DFT-r2SCAN gives Si substituting for Ge (9-fold site) in Ta4Pt5Ge5 (P1) (1 in 10) a lattice constant a of 6.024 Å, a lattice constant b of 7.337 Å, a lattice constant c of 7.338 Å, a mean distance from the doped site to its 9 nearest neighbours of 2.814 Å and a change in volume per atom of -0.394 %.
DFT-PBEsol gives Cu at the Ir position (CuIr) in Ir$_4$Ni (C2/m) (1 in 24) a lattice constant a of 8.434 Å, a lattice constant b of 3.759 Å, a lattice constant c of 5.958 Å, a mean distance from the doped site to its 12 nearest neighbours of 2.658 Å and a change in volume per atom of -0.555 %.
TASK predicts that a BiGa$_2$Sn$_2$(101) slab (I4/mmm) (7.5 Å film) (remark: doubtful) has a density of states within about 0.2 eV of the Fermi level of 0.347 states/eV per atom.
DFT-PBEsol gives neutral Nb on the Ta site (NbTa) (site 2 of 4) in NbP$_6$Ta$_4$W (Imm2) (36-atom cell) a density of states within about 0.4 eV of the Fermi level of 0.239 states/eV per atom.
DD-r²SCANH predicts that Y at the Ba position (YBa) in laurionite-type BaHIO (1 in 8) (remark: doubtful: differences from other cells or methods may come from unequal k-meshes, smearings or other settings) has a largest spin moment on one atom of 0.229 μB.
DFT-r2SCAN gives Pt$_4$W (I4/m) a volume of 15.3 Å³/atom.
DFT-PBEsol predicts that a CoPTa$_4$(101) slab (P4/mcc) (3.8 Å film) has a work function of 4.16 eV.
DFT-r2SCAN gives ScMnNi4 (F-43m) a lattice constant a of 6.729 Å.